DFT results

r²SCAN+rVV10 predicts that Ca1 La4 N4 [#87] has an incompressibility of 84 GPa.

r2SCAN predicts that Ga1 Ir2 Y2 [#15] has an incompressibility of 121 GPa.

PBEsol predicts that Ag1 La1 Si2 [#63] has an incompressibility of 100 GPa.

r2SCAN gives cesium pentatitanate [#12] an incompressibility of 52 GPa.